First-principles data

formula; symmetry; method; remark; result
BiNi2GaO6; No. 146; MACE-MPA-0 (machine-learned potential); -; lowest zone-centre optic mode frequency (negative when imaginary) 145.3 cm⁻¹
Sc2AlInTe6; Cm; MS1; doubtful: the cells may differ in a second way, such as a distortion that only some of them made, so their differences needn't come from the stated change; calculated E_g 0.00 eV